[Boltzmann equation in PET-MAD, on a structure that the potential relaxed and DFT didn't] Be10Si3O16 (space group Pmn2_1, No. 31), temperature: 300: relative coherence contribution to the lattice thermal conductivity at 300 K (BTE, machine-learned potential) = 1.19 %, 4ph share of the total scattering rate of heat-carrying phonons at 300 K (phonon BTE with an ML potential) = 1.6 %, phonon mean-free-path at a normalised accumulated thermal conductivity of 0.5 at 300 K (Peierls–Boltzmann equation, ML interatomic potential) = 164.1 nm, 300 K lattice thermal conductivity (LTC) along a from the Peierls–Boltzmann equation using a machine-learned potential = 61.11 W/m-K, bb component of the lattice thermal conductivity tensor at 300 K (BTE with MLIP force constants) = 60.44 W/m-K, lattice thermal conductivity along [001] at 300 K obtained by solving the BTE with MLIP force constants = 96.08 W/m-K